Computed values

r2SCAN predicts that SrGa3 intermetallic (space group R-3m, No. 166) has an enthalpy of formation of -0.39 eV per atom.
r²SCAN+D3(BJ)-ATM gives K5NaO2Po (space group P4/mmm, No. 123) a minimum optical phonon frequency ω_min at the Γ point (imaginary modes negative) of 69.91 cm⁻¹.
r²SCAN+SOC predicts that barium iridium zinc nitride (Ba2IrZnN) (space group P4/mmm, No. 123) has an enthalpy of formation of -0.49 eV per atom.
r²SCAN+rVV10 predicts that copper(II) fluoride (space group Cmce, No. 64) has a net spin moment of 0.33 μB/atom.
r2SCAN predicts that LiBaBO3 (space group C2/m) has a crystal density of 4.538 g/cc, a mean nearest-neighbor separation of 1.740 Å, a cell parameter a of 9.299 Å, a lattice constant b of 5.472 Å, a c-axis lattice parameter of 5.866 Å and an angle β between the conventional lattice vectors a and c of 95.21 °.
PET-MAD-S 1.6 (machine-learned potential) predicts that RaPdBr6 (space group R-3m) (remark: without LO-TO splitting) has a highest-frequency Γ mode without LO–TO splitting of 223 cm⁻¹.
PET-OMAD-S (machine-learned potential) predicts that AuGeAs2 (space group C2/m, No. 12) (5 GPa) has an average volume per atom of 18.4 A^3/atom.
PBEsol predicts that In2GaAsP2 (space group Cm, No. 8) has an electronic DOS in a window of about ±0.2 eV centered on the Fermi energy of 0.245 states/eV per atom, a G_H of 22.54 GPa, a Young's modulus E in the Hill approximation of 58.08 GPa, a ν_VRH of 0.289, a polycrystalline P-wave velocity of 3.734 km s⁻¹ and a v_t (polycrystal) of 2.035 km s⁻¹.
HSE06 gives WAg8 (space group I4/mmm) an electronic DOS in a window of about ±0.2 eV centered on the Fermi energy of 0.363 states/eV per atom.
PBEsol gives scheelite-type zirconium germanate (+1.5% (001) biaxial strain) a minimum optical phonon frequency ω_min at the Γ point (imaginary modes negative) of 160.3 cm⁻¹, an average ε_∞ of 5.032, a n_∞ (orientational average) of 2.243 and a birefringence Δn (n_e − n_o) of -0.073.
PBEsol gives A15 iron (space group Pm-3n, No. 223) ((001) in-plane biaxial strain of +2.4%, no out-of-plane cell relaxation) a minimum optical phonon frequency ω_min at the Γ point (imaginary modes negative) of 140.9 cm⁻¹.
MACE-MPA-0 (machine-learned potential) predicts that Na2Li2TiO4 (space group C2/m) has a bulk elastic modulus of 70 GPa.
r2SCAN predicts that Ti2TaN3 (space group Immm) has a crystal density of 8.916 g/cc, a mean nearest-neighbor separation of 2.125 Å, a cell parameter a of 3.032 Å, a lattice constant b of 4.292 Å, a c-axis lattice parameter of 9.125 Å and a Ta-site bond length averaged over the 6 nearest neighbours of 2.159 Å.
PBEsol predicts that YZrAl4 intermetallic (space group F-43m, No. 216) has a ν_VRH of 0.179, a polycrystalline P-wave velocity of 7.001 km s⁻¹, a v_t (polycrystal) of 4.376 km s⁻¹ and a Θ_D (elastic) of 542.4 K.
HSE06 gives indium gallium aluminum nitride (In2GaAlN4) (space group P-42m, No. 111) (-1% (001) biaxial strain) a calculated VBM–CBM gap of 1.91 eV.
rev-vdW-DF2 predicts that HfTeHBr (space group R3m, No. 160) has an average volume per atom of 20.7 A^3/atom.
r2SCAN gives ZrNbCSi (space group P-3m1, No. 164) (using the ZrNbCGe cell parameters) an electronic DOS in a window of about ±0.2 eV centered on the Fermi energy of 0.384 states/eV per atom.
r2SCAN predicts that CaIn2TiO6 (space group R3) has a low-frequency dielectric constant of 16.9.
EAM (force field) gives Au2CuAl3 intermetallic (space group P-3m1, No. 164) an average volume per atom of 16.6 A^3/atom.
N12 predicts that BaSrAg2P2 (space group P-3m1) (-1.2% biaxial strain in the (0001) plane) has an average volume per atom of 23.2 A^3/atom.
r2SCAN gives In3Al2AsSb4 (space group R3m, No. 160) (-1% (0001) biaxial strain) an average volume per atom of 31.0 A^3/atom.
HSE06+BSE predicts that magnesium zinc scandium oxide (MgZnSc4O8) (space group R3m, No. 160) (using the MgZnGa4O8 cell parameters) has a binding energy of the lowest zero-momentum exciton of 0.593 eV, a lowest bright exciton energy of 5.139 eV and a 589 nm refractive index with excitonic contributions included of 2.000.
PET-OMat-S (machine-learned potential) predicts that BeZn3S2Se2 (space group Cmm2, No. 35) (-0.5% (001) biaxial strain) has an E_strain of 0.302 meV atom⁻¹ and a ⟨σ_∥⟩ (tension positive) of -0.483 GPa.
vdW-DF3-opt1 gives CdSiF6 (space group R-3, No. 148) an enthalpy of formation of -2.90 eV per atom.